Calculated properties

Q: What does the study of a defect (r2SCAN, against HSE06's band edges) give for a P atom occupying a N lattice site in Si<sub>2</sub>ON<sub>2</sub> (Cmc2<sub>1</sub>, No. 36)?
A: The defect's formation energy in mid-gap, under the growth that favours it is 2.18 eV.

Q: What does the study of a defect (r2SCAN, against HSE06's band edges) give for a Co atom occupying an Al lattice site in Al<sub>2</sub>GeTe (I-42d, No. 122)?
A: The defect's formation energy in mid-gap, under the growth that favours it is 2.98 eV.